Formula; Space group; Method; ρ_ph(300 K) along the best-conducting direction (r2SCAN) [μΩ-cm]; r2SCAN electrical resistivity anisotropy ratio (max/min); Phonon contribution to the resistivity at 77 K (Ziman formula, r2SCAN meta-GGA) [μΩ-cm]; Phonon-limited (1/ρ)(dρ/dT) at T = 300 K from r2SCAN [% per K]; r2SCAN Drude scattering time τ at 300 K [fs]; Intraband plasma energy at the r2SCAN level [eV]; expt.
Ta2NiRh5; Pbam; r²SCAN; 18.83; 1.07; 2.58; 0.369; 16.0; 3.96; -
Lu2ReIr3; P63/mmc; r²SCAN; 20.38; 4.81; 7.76; 0.352; 6.2; 4.28; -
ZrWSi; Pnma; r²SCAN; 24.34; 1.65; 3.89; 0.380; 14.8; 3.27; -
ScGe; Cmcm; r²SCAN; 10.93; 5.73; 2.67; 0.377; 14.2; 3.98; -
fluorite-type CoSi2; -; r²SCAN; 9.02; 1.00; 0.74; 0.419; 12.6; 6.55; plasma energy 5.8 eV (optical)